Calculated properties

Calculations on SrCu (R-3m) (+1.5% biaxial strain in the (0001) plane) with PBEsol+D3(BJ) yield an electronic DOS in a window of about ±0.2 eV centered on the Fermi energy of 0.573 states/eV per atom and a mean Fermi speed of 4.975 10⁵ m/s.

With r2SCAN, we obtain for In5N2PAs2 (Imm2, No. 44) an electronic DOS in a window of about ±0.2 eV centered on the Fermi energy of 0.024 states/eV per atom.

With PBEsol, we obtain for CoGaF6 (R-3, No. 148) (pressurized to 7.5 GPa) an electronic DOS in a window of about ±0.2 eV centered on the Fermi energy of 0.732 states/eV per atom, a spin polarization near the Fermi level of -100 % and a maximum local spin moment of 3.109 Bohr magnetons.

With vdW-DF-C09, we obtain for α-Ta2C (P-3m1) (-1.5% biaxial strain in the (11-20) plane) an electronic DOS in a window of about ±0.2 eV centered on the Fermi energy of 0.244 states/eV per atom.

With SCAN, we obtain for In4NPSb2 (R3m, No. 160) an electronic DOS in a window of about ±0.2 eV centered on the Fermi energy of 0.144 states/eV per atom.

Calculations on PtCo2TiSi4 (Pm, No. 6) with WC yield an electronic DOS in a window of about ±0.2 eV centered on the Fermi energy of 0.483 states/eV per atom.

Calculations on cubic perovskite SrTaO3 (Pm-3m) with PBEsol yield an electronic DOS in a window of about ±0.2 eV centered on the Fermi energy of 0.225 states/eV per atom.

Calculations on NiFe2Mn3 (P3m1, No. 156) with revTPSS yield an electronic DOS in a window of about ±0.2 eV centered on the Fermi energy of 1.155 states/eV per atom, a spin polarization near the Fermi level of -43.83 % and a maximum local spin moment of 3.287 Bohr magnetons.

Calculations on BiLaS (P4/nmm, No. 129) (-0.8% (001) biaxial strain) with LAK (remark: doubtful: the k-mesh, or the interpolation on it, may be too coarse) yield an electronic DOS in a window of about ±0.2 eV centered on the Fermi energy of 0.070 states/eV per atom.

Calculations on Fe2Ni5Mn (I4/mmm, No. 139) with rev-vdW-DF2+SOC yield an electronic DOS in a window of about ±0.2 eV centered on the Fermi energy of 0.881 states/eV per atom, a maximum local spin moment of 3.138 Bohr magnetons and a max. abs. orbital moment on a single atom of 0.053 Bohr magnetons.

With PBEsol, we obtain for Ni3Pt2Co2 (R-3m, No. 166) (ε_[1-100] = -2.4%, uniaxial) an electronic DOS in a window of about ±0.2 eV centered on the Fermi energy of 1.259 states/eV per atom, a spin polarization near the Fermi level of -72.65 %, a maximum local spin moment of 1.810 Bohr magnetons, an E_strain of 7.632 meV per atom and a σ_uniaxial (tensile > 0) of -8.594 GPa.

Calculations on V2W2CN3 (Cmmm, No. 65) with BLYP yield an electronic DOS in a window of about ±0.2 eV centered on the Fermi energy of 0.755 states/eV per atom.

With WC, we obtain for Sn4LaSr (P2/m, No. 10) (remark: doubtful) an electronic DOS in a window of about ±0.2 eV centered on the Fermi energy of 0.486 states/eV per atom.

With AM05, we obtain for Zn5Au (F-43m, No. 216) an electronic DOS in a window of about ±0.2 eV centered on the Fermi energy of 0.331 states/eV per atom and a structural energy difference relative to the Cmmm form of 68.10 meV per atom.

Calculations on Ni3Ta2 (P4/nmm, No. 129) (+1% (001) biaxial strain) with LDA yield an electronic DOS in a window of about ±0.2 eV centered on the Fermi energy of 0.496 states/eV per atom, an E_strain of 3.329 meV per atom and a direction-averaged in-plane stress σip (positive for tension) of 4.191 GPa.

Calculations on ordered Hf0.5Ti0.5Si0.5Ge0.5 (P21/m, No. 11) with PBEsol+SOC yield an electronic DOS in a window of about ±0.2 eV centered on the Fermi energy of 0.383 states/eV per atom.

Calculations on Sc2NbAs3 (I4/mmm) with r2SCAN yield an electronic DOS in a window of about ±0.2 eV centered on the Fermi energy of 0.549 states/eV per atom.

Calculations on GaTi3C (Pm-3m, No. 221) with r2SCAN yield an electronic DOS in a window of about ±0.2 eV centered on the Fermi energy of 0.574 states/eV per atom, a polycrystalline shear modulus in the Voigt-Reuss-Hill approximation of 105.1 GPa, an E_VRH of 259.9 GPa, a stiffness matrix element C11 of 348.1 GPa, a stiffness matrix element C12 of 72.33 GPa and a stiffness matrix element C44 of 87.54 GPa.

Calculations on BiPu4P3 (Pm-3m, No. 221) with v2-sregTM yield an electronic DOS in a window of about ±0.2 eV centered on the Fermi energy of 1.636 states/eV per atom, a spin polarization near the Fermi level of 96.25 % and a maximum local spin moment of 4.928 Bohr magnetons.

Calculations on AgRu4MoNb2 (P4/mmm, No. 123) (-1% (001) biaxial strain) with PBEsol yield an electronic DOS in a window of about ±0.2 eV centered on the Fermi energy of 0.834 states/eV per atom, an E_strain of 0.940 meV per atom and a direction-averaged in-plane stress σip (positive for tension) of -1.020 GPa.

Calculations on Ag5F4Br (I4/m, No. 87) with LDA yield an electronic DOS in a window of about ±0.2 eV centered on the Fermi energy of 0.227 states/eV per atom.

With AM05+SOC, we obtain for Sn2AlFe3 (P6/mmm, No. 191) an electronic DOS in a window of about ±0.2 eV centered on the Fermi energy of 0.570 states/eV per atom, a maximum local spin moment of 1.725 Bohr magnetons and a max. abs. orbital moment on a single atom of 0.067 Bohr magnetons.

With r2SCAN, we obtain for BaIrF6 (R-3m) an electronic DOS in a window of about ±0.2 eV centered on the Fermi energy of 0.708 states/eV per atom, a spin polarization near the Fermi level of -99.96 % and a maximum local spin moment of 0.721 Bohr magnetons.

Calculations on Pt5TiP (P4/mmm, No. 123) ((001)-plane biaxial strain: +3%, cell clamped out of plane) with MS2 yield an electronic DOS in a window of about ±0.2 eV centered on the Fermi energy of 0.642 states/eV per atom.